First-principles data

[DFT (r2SCAN)] amorphous InGaZnO4, Ga atom (bonded to 4 O; 3.42 Å from the defect) at an O vacancy (charge 0; the missing O was bonded to 3 In and 1 Ga; nearest metals Ga at 1.4 Å, In at 1.9 Å, In at 2.2 Å, In at 2.6 Å and Ga at 3.4 Å) (remark: not checked against measurements; a learned potential made the glass; with the core hole its sign may differ): Ga 1s binding energy shift in the initial-state approximation, relative to the Ga mean in the pristine film = -0.15 eV, Ga 1s binding energy shift without final-state effects, relative to the same atom in the absence of the defect = -0.23 eV